First-principles data

1. Cs2AgVS4 (space group Fddd, No. 70), Ti-on-vanadium substitution, 1 out of 4: PBEsol energy of substitution -0.2 eV
2. Rb5AgAs2 (space group R-3m, No. 166), Sn-on-As substitution, 1 out of 8: LDA (remark: doubtful: it includes the strain energy of another functional's geometry) energy of substitution 1.4 eV
3. scheelite-type neodymium arsenate (001), film 5.7 angstroms in thickness: r2SCAN+SOC max. atomic spin moment ms 2.666 Bohr magnetons, maximum absolute local orbital moment 0.601 Bohr magnetons
4. La2Cu2Ga (space group P4/mbm), (101) surface, 5.2 Å film: PBEsol work function Φ 2.6 eV